Si2CN4 (Aea2), iron substitutional on carbon, atoms exchanged with reservoirs of the pure elements by r2SCAN with HSE06 band edges (remark: not converged with the cell's size; not checked against measurements) => midgap formation energy 3.98 eV, preferred defect charge q with the electron chemical potential at mid-gap 0.00 e
α-quartz SiO2, pair made of an oxygen-site vacancy and a zirconium substitutional on silicon, net spin moment: 1 μB for charge +1, 0 μB for charge 0 by HISS (remark: one charge is never the lowest (negative U)) => mass-weighted atomic displacement between the relaxed +1 and 0 charge states 2.48 amu^½ Å, largest atom displacement on changing charge state, +1/0 0.30 Å
clean (110)-oriented GaAs surface, surface As atom (bonded to 3 Ga, and to Ti of the adsorbate; 0.2 Å below the adsorbate-free surface's top heavy atom) beside the adsorbed product of the step Ti(NMe2)4 → Ti(NMe2)3* + NMe2*, θ = 0.74 nm⁻² by r2SCAN ΔSCF on r2SCAN+rVV10 geometries (remark: its lab check passed, but had no case like this; its calibration, in a metal, may not carry over; the product may have lower forms) => E_B(As 3d5/2) (adsorbate-free surface E_vac = 0, calibrated to one experimental line) 45.71 eV
Pt_5 adsorbed on pristine rutile TiO2(110), most favorable adsorption geometry found, cluster unreacted with the surface by rev-vdW-DF2 (remark: the same calculation in r2SCAN+rVV10 missed its lab check; the program warned about an electronic state; depends on the slab's thickness) => E_b/n relative to isolated gas-phase atoms (positive = bound) 4.14 eV
Ga-Zn-O in the amorphous phase (Ga:Zn at. ratio 5:1), O atom (neighbours Ga at 1.84 Å (which has 5 O), Ga at 1.85 Å (3 O), Zn at 2.04 Å (5 O); 3.39 Å from the defect) at an O vacancy with two H 2.3 and 2.4 Å away (charge +1; as H2; the missing O was bonded to 3 Ga; the metals nearest to the vacant site are Ga at 1.7 Å, Ga at 2.6 Å, Ga at 2.8 Å, Ga at 2.9 Å and Ga at 3.4 Å) by LAK on r2SCAN geometries (remark: a learned potential made the glass; this form is never the stable one in HSE06) => s-channel spin population in the atom's projector augmented-wave sphere 0.007 electrons, on-site p spin magnetisation within the PAW radius 0.070 electrons
In vacancy near the In-terminated InP(001)/Al2O3 interface, 9.4 Å into the InP from interface 2, the lower cation-terminated (001) face of InP against Al2O3, at a site bonded to 4 P, Fermi level at the VBM of InP, against tetragonal In by r2SCAN (remark: one site in one model; the defect moves or rebonds away from this site; not checked against measurements) => formation energy of the defect with charge q = +1 2.86 eV, formation energy of the defect with charge q = 0 3.77 eV, formation energy of the defect with charge q = -1 4.79 eV
Ti,C-codoped wurtzite Al0.67Sc0.33N with 8.33% of the cation sites occupied by Ti and 8.33% of the anion sites by C, fully relaxed, one Al28Sc16Ti4C4N44 SQS, lowest unconstrained polarization switching pathway found for 48 f.u. by HSE06 on r2SCAN+rVV10 geometries => calculated electronic band gap (at the transition state) 1.81 eV
zinc-blende SiGe (F-43m), C on Si's site next to a vacancy of Ge, an ordered alloy, net spin 1 μB at charge -1 and 0 μB at charge -2 by r2SCAN (remark: the same atoms are lower as another defect; this method missed its lab check) => (1−/2−) thermodynamic transition level above the valence band edge 0.67 eV, (1−/2−) thermodynamic transition level below the conduction band edge 0.10 eV
diamond (C), substitutional barium, defect charge of -2 by r2SCAN => diagonal element of the isotropic on-site force-constant matrix of Ba 35.9 eV/Å²
pre-reactive complex for the protonolysis reaction In(CH3)F2 + HF → InF3 + CH4 in the gas phase, singlet state by PBE0-D3(BJ)//ωB97X-D3(BJ) (remark: not checked against measurements) => H(298 K) − ΣH(free reactants, 298 K) -59.7 kJ/mol
HfZrO4 (Pc), F on O's site next to Ta on Hf's site, an ordered alloy, in its lowest form at each charge by DD-r2SCAN (remark: the pair may not be bound; not checked against measurements) => lowest of the three principal elastic dipole components, charge +2, Fermi level pinned to the VBM (positive = lattice dilation) -8.0 eV, intermediate principal component of the defect elastic dipole in charge state +2, Fermi energy at the valence-band maximum, positive for a defect that expands the host -2.9 eV, P_max(q = +2, E_F = E_VBM), largest eigenvalue of the elastic dipole tensor (positive = expansion) 3.3 eV
gaseous CdO, name: cadmium monoxide by binary-encounter-Bethe (BEB) theory on Hartree-Fock orbitals with an ωB97M-V threshold (remark: this method missed its lab check; spin-contaminated) => maximum total ionisation cross section by electron impact 5.64 Å²
a-InGaZnO (In:Ga:Zn = 1:4:1), Ga atom (with a share of the trapped electrons; neighbours O at 1.86, 1.91 and 2.05 Å; nearest metal Zn at 2.39 Å; 3.89 Å from the defect) at an O vacancy holding one H (charge -1; as H on metal; the missing O was bonded to 1 In, 1 Ga and 2 Zn; nearest metals Zn at 1.9 Å, Zn at 2.0 Å, Ga at 2.2 Å, In at 2.2 Å and Ga at 3.4 Å) by r2SCAN (remark: a learned potential made the glass; metals trap two of the electrons, and in HSE06 such forms are almost never as stable as charge +1; includes a lasting rearrangement of the glass) => change in s-orbital occupation in the atomic sphere relative to the same atom in the defect-free structure 0.15
Ti2N (P42/mnm), anti-rutile-type structure, in shear on (010) along [001], other stresses relaxed by r2SCAN => lowest Christoffel eigenvalue ρv² over all propagation directions at 17.5% shear strain 17.0 GPa
hydroxylated monoclinic HfO2(001), with 7.6 bridging OH per nm², Cl atom (in ClHf; bonded to Hf) of the adsorbed product of the step O-H* + (O)2HfCl2* → (O)3HfCl* + HCl (earlier: HfCl4 binds at O-H and loses Cl as HCl, then the grafted group loses Cl as HCl to another O-H), coverage 0.95 per nm² by PBEsol ΔSCF on r2SCAN+rVV10 geometries (remark: not checked against measurements; the product may have lower forms) => Cl 2p3/2 XPS chemical shift referenced to the Cl atom bonded to Hf in the free HfCl4 molecule -2.57 eV
amorphous In-Ga oxide (In:Ga = 3:1), O atom (neighbours Ga at 1.88 Å (which has 3 O), In at 2.20 Å (6 O), In at 2.20 Å (5 O), In at 2.26 Å (6 O); 3.41 Å from the defect) at an O vacancy holding one H (charge -1; as H on metal; the missing O was bonded to 3 In and 1 Ga; nearest metals Ga at 1.7 Å, In at 1.9 Å, In at 2.4 Å, In at 2.5 Å and In at 3.6 Å) by HSE06 ΔSCF on r2SCAN geometries (remark: not checked against measurements; a learned potential made the glass; it may ionize in a larger cell; metals trap two of the electrons, and in HSE06 such forms are almost never as stable as charge +1; without the cell's charged background, about 0.2 eV higher per unit of positive charge) => O 1s chemical shift in binding energy, referenced to the average of all O sites in the defect-free film 0.04 eV
a-InGaZnO4 at a low density of 4.75 g/cm³, hydroxyl's O at interstitial H (charge +1) by r2SCAN ΔSCF (remark: a learned potential made the glass; some sites aren't minima in HSE06; some sites include a lasting rearrangement of the glass) => 1σ scatter in ΔE_B(O 1s) over 33 sites 0.32 eV
carbon substituting for oxygen together with added hydrogen near the amorphous HfO2/amorphous InGaZnO4 interface, 1.0 Å deep in a-InGaZnO4, measured from interface 2 by r2SCAN (remark: one site in one model; the passivant doesn't stay bonded at the defect; includes a wider rearrangement of the stack; not checked against measurements) => E_b(H) at constant q = +4 (vs. free H atom, E_b > 0 means bound) 1.86 eV
second transition state in the aqueous cleavage of the Si-Si bond of Si(OH)3-Si(SiH3)2GeH3 (a cluster model of SiGe) by OH⁻, 3 further explicit waters, etchant at 1 mol/L, associative path; at this point: Si-Si breaks by B3LYP-D4/C-PCM => internuclear distance of the scissile Si–Si bond to the leaving group 2.929 Å, unsigned wavenumber of the imaginary mode 89 cm⁻¹
free-standing (001) slab of antipolar orthorhombic (Pbca) ZrO2 with 6 cation layers, 10.1 × 5.3 × 5.1 Å cell setting, bare surfaces, 1 Zr replaced by Sr in the topmost cation layer and 1 O removed from the slab per 53 Å² cell by PBEsol on r2SCAN+rVV10 geometries (remark: the same calculation in r2SCAN+rVV10 missed its lab check; the doped film is only metastable with the dopants in the middle; includes a rearrangement of a face with the dopants in the middle) => energy of segregation from the centre of the film (negative if favourable) -1.699 eV per Sr
Ni (Fm-3m), free-standing (111) nanofilm (thickness 1.8 nm), 9-monolayer film, J ∥ [1-21], 300 K by PBEsol (remark: not checked against measurements) => width-normalized ballistic conductance at ΔE_F = -0.2 eV 35.7 G₀/nm, width-normalized ballistic conductance at ΔE_F = -0.1 eV 35.9 G₀/nm, width-normalized ballistic conductance at ΔE_F = +0.1 eV 37.3 G₀/nm, width-normalized ballistic conductance at ΔE_F = +0.2 eV 33.7 G₀/nm
MoP (P-6m2), cleavage fracture on (0001) planes, WC-type structure, cut between atomic planes 1.59 Å apart, with P outermost on one side and Mo on the other, reconstructed in a cell of 6.47 × 6.47 Å at 60° by RPBE on rescaled r2SCAN geometries (remark: not checked against measurements) => ideal work of separation to form two relaxed surfaces in the most favorable configuration found with r2SCAN 4.12 J m-2
InMe3 adsorbed on bare Ge(111), with adatoms and rest atoms (2×2), adsorbed as the whole molecule, 0.60 per square nanometre by ωB97M-V//r2SCAN+rVV10 (remark: the same calculation in r2SCAN+rVV10 missed its lab check; at best metastable, as a reacted form is lower in r2SCAN+rVV10) => adsorption energy (negative if bound) -0.94 eV
reaction W(CH3)* → W* + CH3* on Si-terminated tetragonal WSi2(112) precovered with 14.5 Si per nm², lateral cell area: 1.24 nm² by harmonic transition-state theory on optB88-vdW//rev-vdW-DF2 (remark: the same calculation in rev-vdW-DF2 missed its lab check on clean surfaces' barriers; the surface itself rearranges; the search may have missed a lower arrangement of the layer) => base-10 logarithm of the forward reaction rate constant in s⁻¹ at 200 °C 3.6, base-10 logarithm of the forward reaction rate constant in s⁻¹ at 300 °C 5.1, base-10 logarithm of the forward reaction rate constant in s⁻¹ at 400 °C 6.1
a-InGaZnO (In:Ga:Zn = 2:1:2), Zn atom (bonded to 4 O; 3.76 Å from the defect) at an O vacancy (charge +2; the missing O was bonded to 2 In and 1 Ga; nearest metals Ga at 2.0 Å, In at 2.4 Å, In at 2.4 Å, Zn at 3.1 Å and Ga at 3.3 Å) by LAK on r2SCAN geometries (remark: such values missed their lab check; a learned potential made the glass) => C_Q(⁶⁷Zn) 26.0 MHz
α-quartz GeO2, pair made of a silicon substitutional on germanium and an aluminum substitutional on germanium, charge -1, C1 symmetry, local vibrational mode: the 11th highest of 11, in a phonon gap by r2SCAN (remark: may lie within the host's longitudinal optical band) => mode kinetic energy fraction on O at 1.75 Å from the defect Al atom (3rd highest value among 3 such neighbors) 0.04, fraction of the mode's kinetic energy localized on the defect's Si atom 0.03, fraction of the mode's kinetic energy on a nearby Ge atom 0.03
initially clean Mo(110) with 3.6 Br atoms added per nm², recoil ejection of Br from the surface, Br knocked outward at 0° to the surface normal, no atom higher, 3 Br-Mo bonds to the substrate, 0.84 nm² supercell at 0 K by r2SCAN (remark: this method missed its lab check on differences between elements' cohesive energies) => energy to remove a neutral Br atom to infinity without relaxation 4.16 eV
interstitial O near the a-HfO2/a-InGaZn4O7 interface, 0.1 Å into amorphous InGaZn4O7 from interface 2, bonded to 2 O at charge +2 and to 1 Ga + 1 Hf + 1 Zn at charge -2 by TASK (remark: one site in one model; a metastable level in HSE06; the same calculation in HSE06 missed its lab check) => ε(0/-1) − E_VBM, a-InGaZn4O7 1.07 eV
sinoite (Si2N2O), pair made of an oxygen-site vacancy and a carbon substitutional on nitrogen, lowest formation energy configuration for each q by r2SCAN (remark: not checked against measurements) => lowest of the three principal elastic dipole components, charge -1, Fermi level pinned to the VBM (positive = lattice dilation) -11.7 eV, intermediate principal component of the defect elastic dipole in charge state -1, Fermi energy at the valence-band maximum, positive for a defect that expands the host 2.1 eV, P_max(q = -1, E_F = E_VBM), largest eigenvalue of the elastic dipole tensor (positive = expansion) 5.9 eV
2H-AlN, pair made of a hydrogen interstitial defect and a lithium substitutional on aluminum, charge 0, spin 1/2, about Cs symmetry, nucleus: N with 3 Al at 1.82 to 1.85 Å and 1 Li at 1.89 Å, 3.41 Å from the atom with the most spin, mean of 2 alike by DD-PBE0 on HSE06 geometries => isotropic hyperfine parameter A_iso of ¹⁴N 1.28 MHz, ¹⁴N dipolar HFCC A_dip (A∥ = A_iso + 2A_dip) 1.40 MHz, ¹⁴N nuclear quadrupole coupling constant -0.59 MHz, integrated spin magnetization in the atom's Voronoi volume 0.024 electrons
amorphous In-Ga-Zn oxide (In:Ga:Zn = 5:1:3), Ga atom (bonded to 4 O; 3.88 Å from the defect) at an O vacancy (charge 0; the missing O was bonded to 2 In, 1 Ga and 1 Zn; nearest metals In at 1.7 Å, In at 1.9 Å, Zn at 2.6 Å, Ga at 3.2 Å and Ga at 3.3 Å) by HSE06 on r2SCAN geometries (remark: such values missed their lab check; a learned potential made the glass) => nuclear quadrupole coupling constant C_Q of ⁷¹Ga -11.5 MHz
Ar at the (10-12)[1-210] symmetric tilt grain boundary in hcp Ru, one solute atom per 0.69 nm² by RPBE (remark: the same calculation in r2SCAN missed its lab check) => lowest segregation energy, referenced to a substitutional site in bulk Ru (negative values favour segregation) -1.46 eV